{"formula": "In₀.₅Ga₀.₅P₀.₃₇₅Sb₀.₆₂₅/In₀.₉₃₇₅Al₀.₀₆₂₅P₀.₇₅Sb₀.₂₅, pseudomorphic on GaAs₀.₁₈₇₅Sb₀.₈₁₂₅(001)", "xc": "HSE06+SOC", "electron barrier from the first layer into the second [eV]": -0.190, "hole barrier from the first layer into the second [eV]": 0.395, "theoretical first layer's gap [eV]": 0.615, "theoretical second layer's gap [eV]": 0.820}
{"formula": "GaAs0.1875Sb0.8125/GaSb on GaAs0.1875Sb0.8125(110)", "xc": "HSE06+SOC", "electron barrier from the first layer into the second [eV]": 0.282, "hole barrier from the first layer into the second [eV]": -0.169, "theoretical first layer's gap [eV]": 0.544, "theoretical second layer's gap [eV]": 0.657}
{"formula": "In₀.₈₇₅Al₀.₀₆₂₅Ga₀.₀₆₂₅Sb/InSb, pseudomorphic on InSb(001)", "xc": "HSE06+SOC", "electron barrier from the first layer into the second [eV]": -0.027, "hole barrier from the first layer into the second [eV]": 0.007, "theoretical first layer's gap [eV]": 0.097, "theoretical second layer's gap [eV]": 0.077}
{"formula": "β-In₀.₅Ga₁.₅O₃/β-Al₀.₅In₀.₅GaO₃, pseudomorphic on β-In₀.₅Ga₁.₅O₃(010)", "xc": "a dielectric-dependent hybrid+SOC", "electron barrier from the first layer into the second [eV]": 0.371, "theoretical first layer's gap [eV]": 4.401, "theoretical second layer's gap [eV]": 4.656}
{"formula": "Al₀.₄₃₇₅Ga₀.₅₆₂₅Sb/Zn₀.₉₃₇₅Mg₀.₀₆₂₅S₀.₁₂₅Te₀.₈₇₅, pseudomorphic on GaSb(110)", "xc": "HSE06+SOC", "remark": "this method failed a lab check: barrier for electrons", "electron barrier from the first layer into the second [eV]": -0.062}
{"formula": "KNbO₃/LaAl₀.₅Y₀.₅O₃, pseudomorphic on SrTiO₃(001)", "xc": "a dielectric-dependent hybrid+SOC", "remark": "this method failed a lab check: barrier for electrons", "electron barrier from the first layer into the second [eV]": 3.767}
{"formula": "La₀.₅Y₀.₅ScO₃/SrZr₀.₅Sn₀.₅O₃, pseudomorphic on SrZr₀.₅Sn₀.₅O₃(001)", "xc": "a dielectric-dependent hybrid+SOC", "remark": "this method failed a lab check: barrier for electrons", "electron barrier from the first layer into the second [eV]": -0.152}
{"formula": "InP/In0.6875Ga0.3125As0.6875P0.3125 on InP(001)", "xc": "HSE06+SOC", "electron barrier from the first layer into the second [eV]": -0.263, "hole barrier from the first layer into the second [eV]": -0.329, "theoretical first layer's gap [eV]": 1.384, "theoretical second layer's gap [eV]": 0.792}
{"formula": "Al₀.₄₃₇₅Ga₀.₅₆₂₅As₀.₁₂₅P₀.₈₇₅/GaP, pseudomorphic on GaP(001)", "xc": "HSE06+SOC", "electron barrier from the first layer into the second [eV]": 0.265, "hole barrier from the first layer into the second [eV]": -0.140, "theoretical first layer's gap [eV]": 2.093, "theoretical second layer's gap [eV]": 2.218}
{"formula": "In₀.₁₈₇₅Ga₀.₈₁₂₅As/In₀.₃₇₅Ga₀.₆₂₅As, pseudomorphic on InP(001)", "xc": "HSE06+SOC", "electron barrier from the first layer into the second [eV]": -0.081, "hole barrier from the first layer into the second [eV]": 0.057, "theoretical first layer's gap [eV]": 0.626, "theoretical second layer's gap [eV]": 0.602}
{"formula": "In₀.₈₁₂₅Al₀.₁₈₇₅As₀.₆₂₅P₀.₃₇₅/In₀.₆₈₇₅Al₀.₁₈₇₅Ga₀.₁₂₅P, pseudomorphic on InP(001)", "xc": "HSE06+SOC", "electron barrier from the first layer into the second [eV]": 0.302, "hole barrier from the first layer into the second [eV]": 0.228, "theoretical first layer's gap [eV]": 1.108, "theoretical second layer's gap [eV]": 1.639}
{"formula": "MgS₀.₄₃₇₅Te₀.₅₆₂₅/Zn₀.₉₃₇₅Mg₀.₀₆₂₅Se₀.₄₃₇₅Te₀.₅₆₂₅, pseudomorphic on GaSb(001)", "xc": "HSE06+SOC", "electron barrier from the first layer into the second [eV]": -0.439, "hole barrier from the first layer into the second [eV]": -0.704, "theoretical first layer's gap [eV]": 2.893, "theoretical second layer's gap [eV]": 1.751}
{"formula": "BiAl₀.₇₅Sc₀.₂₅O₃/CaTiO₃, pseudomorphic on BiAl₀.₇₅Sc₀.₂₅O₃(001)", "xc": "a dielectric-dependent hybrid+SOC", "remark": "this method failed a lab check: barrier for electrons", "electron barrier from the first layer into the second [eV]": -0.152}
{"formula": "β-Ga2O3/β-Al1.5In0.5O3 on β-Al1.5In0.5O3(−201)", "xc": "a dielectric-dependent hybrid+SOC", "electron barrier from the first layer into the second [eV]": 1.014, "theoretical first layer's gap [eV]": 5.026, "theoretical second layer's gap [eV]": 6.111}
{"formula": "Zn₀.₃₇₅Cd₀.₆₂₅Se/MgSe, pseudomorphic on InP(001)", "xc": "HSE06+SOC", "electron barrier from the first layer into the second [eV]": 1.043, "hole barrier from the first layer into the second [eV]": 0.863, "theoretical first layer's gap [eV]": 1.618, "theoretical second layer's gap [eV]": 3.524}
{"formula": "In₀.₆₈₇₅Ga₀.₃₁₂₅P/GaAs, pseudomorphic on GaAs(001)", "xc": "HSE06+SOC", "electron barrier from the first layer into the second [eV]": 0.006, "hole barrier from the first layer into the second [eV]": -0.372, "theoretical first layer's gap [eV]": 1.670, "theoretical second layer's gap [eV]": 1.304}
{"formula": "Al₀.₁₂₅Ga₀.₈₇₅P/AlP, pseudomorphic on AlP(001)", "xc": "HSE06+SOC", "electron barrier from the first layer into the second [eV]": -0.485, "hole barrier from the first layer into the second [eV]": 0.554, "theoretical first layer's gap [eV]": 2.181, "theoretical second layer's gap [eV]": 2.250}
{"formula": "GaP₀.₅₆₂₅Sb₀.₄₃₇₅/GaAs, pseudomorphic on GaAs(001)", "xc": "HSE06+SOC", "electron barrier from the first layer into the second [eV]": -0.357, "hole barrier from the first layer into the second [eV]": 0.317, "theoretical first layer's gap [eV]": 1.343, "theoretical second layer's gap [eV]": 1.304}
{"formula": "La₀.₅Y₀.₅AlO₃/AgTa₀.₂₅Sb₀.₇₅O₃, pseudomorphic on La₀.₅Y₀.₅Al₀.₂₅Ga₀.₇₅O₃(001)", "xc": "a dielectric-dependent hybrid+SOC", "remark": "this method failed a lab check: barrier for electrons", "electron barrier from the first layer into the second [eV]": -3.629}
{"formula": "In₀.₁₂₅Al₀.₈₇₅N/Al₀.₅Ga₀.₅N, pseudomorphic on GaN(0001)", "xc": "HSE06+SOC", "electron barrier from the first layer into the second [eV]": -0.056, "theoretical first layer's gap [eV]": 4.338, "theoretical second layer's gap [eV]": 4.121}
{"formula": "Hg₀.₄₃₇₅Zn₀.₂₅Cd₀.₃₁₂₅Te/Cd₀.₇₅Mg₀.₂₅Se₀.₀₆₂₅Te₀.₉₃₇₅, pseudomorphic on Hg₀.₆₈₇₅Zn₀.₃₁₂₅Te(001)", "xc": "HSE06+SOC", "electron barrier from the first layer into the second [eV]": 0.585, "hole barrier from the first layer into the second [eV]": 0.383, "theoretical first layer's gap [eV]": 0.622, "theoretical second layer's gap [eV]": 1.590}
{"formula": "Al0.4375Ga0.5625As/AlAs0.8125P0.1875 on AlP0.75Sb0.25(001)", "xc": "HSE06+SOC", "electron barrier from the first layer into the second [eV]": -0.367, "hole barrier from the first layer into the second [eV]": 0.416, "theoretical first layer's gap [eV]": 1.925, "theoretical second layer's gap [eV]": 1.975}
{"formula": "Ba₀.₅Pb₀.₅SnO₃/LaLuO₃, pseudomorphic on BaSnO₃(001)", "xc": "a dielectric-dependent hybrid+SOC", "remark": "this method failed a lab check: barrier for electrons", "electron barrier from the first layer into the second [eV]": 4.043}
{"formula": "In0.875Ga0.125Sb/InAs0.5625Sb0.4375 on In0.5Al0.5Sb(001)", "xc": "HSE06+SOC", "remark": "a layer has next to no gap", "electron barrier from the first layer into the second [eV]": -0.445, "hole barrier from the first layer into the second [eV]": 0.307, "theoretical first layer's gap [eV]": 0.082, "theoretical second layer's gap [eV]": -0.056}